trigonal Sn$_{2}$As$_{2}$Te$_{5}$ (P-3m1, #164), -1.5% biaxial strain parallel to (0001) by TASK → computed minimum direct band gap 0.307 eV